ordered W0.5Mo0.5S2 [P-6m2, no. 187] (+3% isotropic strain within the (0001) plane) was studied in DFT (LDA), where its energy relative to the unstrained cell equals 27.11 meV/atom and its mean in-plane stress, positive in tension equals 8.302 GPa.
Within DFT-PBEsol, TlInN2 [Cm, no. 8] (shear strain of +4.5% between the [001] and [010] directions) is found to have an energy relative to the unstrained cell of 4.579 meV/atom and a shear stress of 2.021 GPa.
Within PBE0, Al3AsSb2 [P3m1, no. 156] (+1.5% isotropic strain within the (11-20) plane) (remark: doubtful: it includes the strain energy of another functional's geometry) is found to have an energy relative to the unstrained cell of 10.02 meV/atom.
LiMg2 [P63/mmc] (+1% uniaxial strain along [0001]) was studied in MEAM (force field), where its energy relative to the unstrained cell equals 0.250 meV/atom and its uniaxial stress, positive in tension equals 0.347 GPa.
Within DFT (LDA), Na2HgO2 [I4/mmm, no. 139] ((001) biaxial strain, ε∥ = +2.4%, ε⊥ = 0) is found to have an energy relative to the unstrained cell of 6.086 meV/atom and a mean in-plane stress, positive in tension of 2.668 GPa.
Within DFT (r2SCAN), Ge2Sb2Te5 [Cm] (+3.6% biaxial strain in the (100) plane) (remark: doubtful) is found to have an energy relative to the unstrained cell of 15.37 meV/atom.
CoNi3Si8 [Pm-3m, no. 221] (shear strain of +2.25% between the [001] and [110] directions) was studied in DFT-PBE, where its energy relative to the unstrained cell equals 2.064 meV/atom and its shear stress equals 2.205 GPa.
GeSiO4 [C2] (+4.5% uniaxial strain along [001]) was studied in DFT-PBEsol, where its energy relative to the unstrained cell equals 0.212 meV/atom and its uniaxial stress, positive in tension equals -0.201 GPa.
ordered Sc0.6Ga0.4N [I4/mmm, no. 139] (+2.4% isotropic strain within the (001) plane) was studied in PET-OMat-S+D3(BJ) (machine-learned potential), where its energy relative to the unstrained cell equals 13.36 meV/atom and its mean in-plane stress, positive in tension equals 7.848 GPa.
Within DFT-PBE, niobium phosphide [I41md, no. 109] ((001) biaxial strain, ε∥ = +2.25%, ε⊥ = 0) is found to have an energy relative to the unstrained cell of 22.55 meV/atom and a mean in-plane stress, positive in tension of 9.450 GPa.
BN [P-6m2] (+2% biaxial strain in the (0001) plane) was studied in GFN1-xTB (tight binding), where its energy relative to the unstrained cell equals 23.42 meV/atom and its mean in-plane stress, positive in tension equals 19.39 GPa.
Within optB88-vdW, ordered Mg0.5Hg0.5I2 [P-4m2, no. 115] (-0.75% isotropic strain within the (001) plane) is found to have an energy relative to the unstrained cell of 0.339 meV/atom and a mean in-plane stress, positive in tension of -0.156 GPa.
elpasolite dipotassium sodium hexafluoroaluminate (+1.5% isotropic strain within the (111) plane) was studied in PBE+D3, where its energy relative to the unstrained cell equals 1.827 meV/atom and its mean in-plane stress, positive in tension equals 1.316 GPa.
Within PET-OMAD-S (machine-learned potential), Ti4CN3 [R-3m] (-3% biaxial strain in the (0001) plane) is found to have an energy relative to the unstrained cell of 27.65 meV/atom and a mean in-plane stress, positive in tension of -15.98 GPa.
Within DFT (r2SCAN), InAlP2 [P-4m2] (+0.8% biaxial strain in the (001) plane) is found to have an energy relative to the unstrained cell of 1.037 meV/atom and a mean in-plane stress, positive in tension of 0.895 GPa.
Within PET-OMat-S (machine-learned potential), MgZn4O5 [P3m1] (+3% uniaxial strain along [1-100], other dimensions held) is found to have an energy relative to the unstrained cell of 6.536 meV/atom and a uniaxial stress, positive in tension of 5.585 GPa.
VW4N5 [P-6m2, no. 187] (-1.5% isotropic strain within the (0001) plane) was studied in PET-OMAD-S (machine-learned potential), where its energy relative to the unstrained cell equals 7.978 meV/atom and its mean in-plane stress, positive in tension equals -9.044 GPa.
Bi4P2Te5Se [P3m1] (-1% biaxial strain in the (10-10) plane) was studied in MACE-MPA-0 (machine-learned potential), where its energy relative to the unstrained cell equals 0.650 meV/atom and its mean in-plane stress, positive in tension equals -0.357 GPa.
Mg4Zn3O7 [R-3m, no. 166] (uniaxially strained by +0.75% along [0001]) was studied in rigid-ion Morse (force field), where its energy relative to the unstrained cell equals 0.457 meV/atom and its uniaxial stress, positive in tension equals 2.103 GPa.
Within SevenNet-0 (machine-learned potential), ordered In1.5Al0.5O3 [R3, no. 146] (uniaxially strained by +1.5% along [1-100]) is found to have an energy relative to the unstrained cell of 1.527 meV/atom and a uniaxial stress, positive in tension of 2.708 GPa.
ordered Mg0.5Zn0.5O [Pmn21, no. 31] ((001) biaxial strain, ε∥ = +1.6%, ε⊥ = 0) was studied in PET-MAD-S 1.6 (machine-learned potential), where its energy relative to the unstrained cell equals 5.698 meV/atom and its mean in-plane stress, positive in tension equals 4.678 GPa.
Within PET-OMat-S (machine-learned potential), FeCoB [Ima2, no. 46] (+1.5% isotropic strain within the (001) plane) is found to have an energy relative to the unstrained cell of 5.206 meV/atom and a mean in-plane stress, positive in tension of 6.082 GPa.
HfZrTi2Si2Ge2 [Pm] (-2% biaxial strain in the (100) plane) was studied in MACE-MPA-0 (machine-learned potential), where its energy relative to the unstrained cell equals 11.05 meV/atom and its mean in-plane stress, positive in tension equals -5.412 GPa.
MnP-type platinum silicide (under uniaxial strain of +2% in the [100] direction, other dimensions fixed) was studied in PET-OMAD-S (machine-learned potential), where its energy relative to the unstrained cell equals 4.388 meV/atom and its uniaxial stress, positive in tension equals 4.604 GPa.